YGaN$_2$ (space group P3m1, trigonal)
functional: DFT-PBE
remark: doubtful
hole eff. mass (directional harmonic avg.): 1.706 m₀

HgS (space group F$\bar{4}$3m, cubic), in the HgSe lattice
functional: Stillinger-Weber (force field)
shear modulus (VRH average): 23.36 GPa
polycrystalline Young's modulus (Hill): 59.99 GPa
elastic stiffness constant C$_{11}$: 69.82 GPa
elastic stiffness constant C$_{12}$: 34.60 GPa
elastic stiffness constant C$_{44}$: 28.22 GPa
ν (Hill average): 0.284
measured: unstrained HgS (cubic, F-43m): C11 81.3 GPa; unstrained HgS (β, F-43m): C12 62.2 GPa (300 K), C44 26.4 GPa (300 K)

MoReS2Se2 (space group P-6m2), +1% uniaxial strain along [1-100], other dimensions held
functional: PBE+D3(BJ)
mean nearest-neighbour (NN) spacing: 2.469 angstrom
minimum first-shell distance around Mo: 2.405 angstrom
longest Mo–neighbour distance in the first coordination sphere: 2.411 angstrom

NiAs (space group P6$_3$/mmc, hexagonal), initial structure: wurtzite
functional: DFT-PBE
energy per atom referenced to the Cmc21 structure: 256.1 meV per atom

vacancy-ordered double perovskite Cs$_2$HfCl$_6$
functional: DFT-PBEsol
shear modulus (VRH average): 7.37 GPa
polycrystalline Young's modulus (Hill): 18.82 GPa
elastic stiffness constant C$_{11}$: 21.41 GPa
elastic stiffness constant C$_{12}$: 10.38 GPa
elastic stiffness constant C$_{44}$: 8.95 GPa

L12 Pt$_3$Ga (space group Pm$\bar{3}$m, cubic), in the Pt$_3$Al lattice
functional: DFT-PBE
mean density of states in a window of roughly ±0.2 eV centred on E$_F$: 0.682 states/eV per atom
average electron speed at the Fermi level: 3.422 10⁵ m/s
shear modulus (VRH average): 84.65 GPa
polycrystalline Young's modulus (Hill): 226.8 GPa
elastic stiffness constant C$_{11}$: 320.0 GPa
elastic stiffness constant C$_{12}$: 193.0 GPa

SnSi$_2$CGe$_2$ (space group Cm, monoclinic)
functional: rSCAN
calculated E$_g$: 0.00 eV

NbSn2S6 (space group P-3m1), at 4 GPa
functional: rVV10
(V − V$_0$)/V$_0$: -8.025 %